Simulation summary

r2SCAN molecular dynamics run on Si(110) with one chemisorbed hydrogen atom on every atop site, recoil ejection of H from the surface, kick 25° from the outward normal at a random open azimuth to the H atom, which has 1 H-Si bond to the surface and is outermost, 1.25 nm² cell at 0 K, one trajectory after a recoil of 3.763 eV finished: ΔPE at 2.47 fs = 1.08 eV, ΔPE at 5.16 fs = 2.30 eV, ΔPE at 10.52 fs = 3.10 eV, ΔPE at 21.75 fs = 3.44 eV, ΔPE at 46.34 fs = 3.52 eV
r2SCAN molecular dynamics run on tetragonal α-cristobalite SiO2(101) with single silanols (4.9 per square nanometre) and 2.5 added HF per square nanometre, one impact of a neutral 50 eV Ar atom, incident along the normal, on a line that passes 1.30 Å from O 1.1 Å below the top and 0.26 Å from Si 2.1 Å below the top, slab at 0 K, depths below the host's highest atom, negative above it (remark: one trajectory, not a mean) finished: ΔPE at 26.2 fs = 11.52 eV, ΔPE at 32.1 fs = 25.92 eV, ΔPE at 50.3 fs = 25.03 eV, ΔPE at 128.3 fs = 28.24 eV, ΔPE at 208.8 fs = 20.88 eV, ΔPE at 262.2 fs = 18.68 eV
r2SCAN molecular dynamics run on restructured variant of non-crystalline Si3N4 carrying both NH and F, recoil ejection of Si from the surface, kick along the outward normal to the Si atom, which has 4 Si-N bonds to the surface and lies 1.73 Å below the highest atom, 1.16 nm² cell at 0 K, one trajectory after a recoil of 18.44 eV (remark: a learned potential made the glass) finished: ΔPE at 51.32 fs = 13.54 eV, ΔPE at 67.82 fs = 14.55 eV, ΔPE at 90.32 fs = 15.20 eV
r2SCAN molecular dynamics run on fluorinated monoclinic HfO2(-111), with 18.3 F per nm², after adding 3.1 HF per nm², one impact of a neutral 25 eV Ar atom, incident along the normal, aimed at a point 0.1 Å from the highest Hf atom, on a line that passes 0.82 Å from F 1.7 Å above the top and 0.10 Å from Hf at the top, slab at 0 K, depths below the host's highest atom, negative above it (remark: the total energy wasn't well conserved; one trajectory, not a mean) finished: ΔPE at 53 fs = 8.72 eV, ΔPE at 64.9 fs = 8.87 eV, ΔPE at 76.9 fs = 9.49 eV, ΔPE at 88.9 fs = 11.10 eV, ΔPE at 129.1 fs = 10.23 eV, ΔPE at 290.1 fs = 8.24 eV